According to r2SCAN, Sr2TaO3(BO3) (space group P2_1/m, no. 11) has a ρ of 5.51 g/cm^3, an energy relative to the most stable decomposition products of 60 meV/atom and a cohesive energy E_c of 6.61 eV atom⁻¹.
At the r2SCAN+rVV10 level, La3BiS6 (space group P2_1/m, no. 11) shows a V/N of 24.6 Å³/atom.
According to r2SCAN, MgCo4Zn (space group F-43m) has a V/N of 12.7 Å³/atom.
At the HSE06 level, Sc2Cl3 (space group C2/m, no. 12) shows a calculated E_g of 1.07 eV.
At the the RPA on formation and cohesion (on PBE's orbitals) level, alpha-BeH2 (space group Ibam) shows a RPA cohesive energy of 2.74 eV atom⁻¹ and a formation energy from exact exchange plus RPA correlation (EXX+RPA) of -0.11 eV atom⁻¹. When BeH2 (phase not stated) is measured, the formation enthalpy is -4.6 kcal/mol, or -0.0665 eV/atom (298.15 K).
At the PBE level, LaHfTaO6 (space group Cm, no. 8) shows a ρ of 7.27 g/cm^3, an energy relative to the most stable decomposition products of 21 meV/atom and a cohesive energy E_c of 7.46 eV atom⁻¹.
At the PBE level, LiMnAlF6 (space group R3) shows a maximum local magnetic moment of 4.15 μ_B, a volume magnetization μ_0M of 0.00 T and an energy by which FM order is favored over the best competing order of -25 meV per magnetic atom.
At the HSE06 level, HfO(OH)Cl (space group C2/m, no. 12) shows a ΔH_f of -2.45 eV atom⁻¹.